First-principles data

AgHfNbO5 [C2/c] by r2SCAN (remark: doubtful) → hole mass (harmonic mean over directions) 3.967 m_e
As<sub>2</sub>BiGa<sub>4</sub>P [Amm2, No. 38] by PBEsol → volume 24 Å³/atom